| compound | symmetry | functional | remark | mean electronic relative permittivity | long-wavelength refractive index (mean over directions) |
|---|---|---|---|---|---|
| Ba5Sb2P2 | Cc, No. 9 | GGA-PBEsol | doubtful | 11.25 | 3.353 |